First-principles data

Q: What does PBEsol+DMFT give for an O dopant on a N site (site 1 of 3) in Hf3Cr2C2N3 in R3m, no. 160 (on 1 of 12 sublattice sites)?
A: The largest lasting moment of a d shell in the paramagnet is 1.822 μB and the largest instantaneous moment of a d shell is 2.487 μB.

Task: estimate the PBEsol+DMFT result for Ta3VW4 in P4/mmm, no. 123.
Answer: largest lasting moment of a d shell in the paramagnet 0.147 μB, largest instantaneous moment of a d shell 1.782 μB and mass enhancement of the quasiparticles 1.039

Task: estimate the PBEsol+DMFT result for a neutral Pt-on-Co antisite in TiCoPtAl in R3m (32-atom cell).
Answer: largest lasting moment of a d shell in the paramagnet 1.165 μB and largest instantaneous moment of a d shell 1.632 μB

Task: estimate the PBEsol+DMFT result for CrRh2 in P63/mmc.
Answer: largest lasting moment of a d shell in the paramagnet 0.312 μB, largest instantaneous moment of a d shell 2.075 μB and mass enhancement of the quasiparticles 1.266

Task: estimate the PBEsol+DMFT result for YMoO4 in I41/amd, no. 141.
Answer: largest lasting moment of a d shell in the paramagnet 0.818 μB and largest instantaneous moment of a d shell 1.633 μB

Task: estimate the PBEsol+DMFT result for a vanadium dopant on a Zn site in rock-salt ZnO in Fm-3m, no. 225 (3.7% V substitution).
Answer: largest lasting moment of a d shell in the paramagnet 2.939 μB and largest instantaneous moment of a d shell 3.017 μB

Task: estimate the PBEsol+DMFT result for CoNi4(001) in I4/m, no. 87 (3.5 Å slab).
Answer: largest lasting moment of a d shell in the paramagnet 1.758 μB and largest instantaneous moment of a d shell 1.906 μB

Q: What does PBEsol+DMFT give for a vanadium dopant on a Ti site in L21 TiCu2Al (on 1 of 8 sublattice sites)?
A: The largest lasting moment of a d shell in the paramagnet is 1.627 μB and the largest instantaneous moment of a d shell is 2.481 μB.

Q: What does PBEsol+DMFT give for NaLiCuF6(11-20) in P312, no. 149 (7.5 Å slab)?
A: The largest lasting moment of a d shell in the paramagnet is 1.680 μB and the largest instantaneous moment of a d shell is 1.763 μB.

Q: What does PBEsol+DMFT give for VMoC in Pca21, no. 29?
A: The largest lasting moment of a d shell in the paramagnet is 0.111 μB and the largest instantaneous moment of a d shell is 1.775 μB.

Task: estimate the PBEsol+DMFT result for Co2NiCuAl4 in P4mm, no. 99.
Answer: largest lasting moment of a d shell in the paramagnet 0.217 μB and largest instantaneous moment of a d shell 1.331 μB

Task: estimate the PBEsol+DMFT result for a P dopant on an As site in H2CuFe2As2O10 in P-1, no. 2 (on 1 of 4 sublattice sites) (remark: not the ground state).
Answer: largest lasting moment of a d shell in the paramagnet 4.726 μB and largest instantaneous moment of a d shell 4.752 μB

Q: What does PBEsol+DMFT give for CuCoSnS4 in Imma?
A: The largest lasting moment of a d shell in the paramagnet is 0.056 μB and the largest instantaneous moment of a d shell is 1.289 μB.

Q: What does PBEsol+DMFT give for Pd4CuGaAs in P4/mmm, no. 123?
A: The largest lasting moment of a d shell in the paramagnet is 0.020 μB and the largest instantaneous moment of a d shell is 0.736 μB.

Task: estimate the PBEsol+DMFT result for BaRuPF(100) in P4/nmm, no. 129 (10.2 Å slab).
Answer: largest lasting moment of a d shell in the paramagnet 0.132 μB, largest instantaneous moment of a d shell 1.434 μB and mass enhancement of the quasiparticles 1.135

Q: What does PBEsol+DMFT give for Ta2Fe7NiRh2 in Pm (far pair)?
A: The largest lasting moment of a d shell in the paramagnet is 1.259 μB and the largest instantaneous moment of a d shell is 2.098 μB.

Task: estimate the PBEsol+DMFT result for an As dopant on a Fe site in CuAl2-type Fe2B (on 1 of 16 sublattice sites).
Answer: largest lasting moment of a d shell in the paramagnet 1.250 μB and largest instantaneous moment of a d shell 2.097 μB

Q: What does PBEsol+DMFT give for KFeMo2O8 in P-3?
A: The largest lasting moment of a d shell in the paramagnet is 4.655 μB and the largest instantaneous moment of a d shell is 4.689 μB.

Task: estimate the PBEsol+DMFT result for FeCu4Se4 in I-42m (remark: doubtful: differences from other cells or methods may come from unequal k-meshes, smearings or other settings).
Answer: largest lasting moment of a d shell in the paramagnet 2.812 μB and largest instantaneous moment of a d shell 2.974 μB

Task: estimate the PBEsol+DMFT result for WMoIr3Co3 in P-6m2, no. 187.
Answer: largest lasting moment of a d shell in the paramagnet 0.328 μB and largest instantaneous moment of a d shell 1.759 μB

Q: What does PBEsol+DMFT give for WMn2Ga(110) in Fm-3m, no. 225 (6.2 Å slab)?
A: The largest lasting moment of a d shell in the paramagnet is 1.848 μB, the largest instantaneous moment of a d shell is 2.615 μB and the mass enhancement of the quasiparticles is 3.231.

Task: estimate the PBEsol+DMFT result for MoMn2Al in Fm-3m, no. 225.
Answer: largest lasting moment of a d shell in the paramagnet 1.350 μB, largest instantaneous moment of a d shell 2.440 μB and mass enhancement of the quasiparticles 2.588

Task: estimate the PBEsol+DMFT result for LaFe in P63/mmc, no. 194.
Answer: largest lasting moment of a d shell in the paramagnet 0.927 μB and largest instantaneous moment of a d shell 1.984 μB

Q: What does PBEsol+DMFT give for a neutral O vacancy defect (site 4 of 5) in Y6TaNbO14 in C2/m, no. 12 (44 atoms per supercell)?
A: The largest lasting moment of a d shell in the paramagnet is 0.784 μB and the largest instantaneous moment of a d shell is 1.492 μB.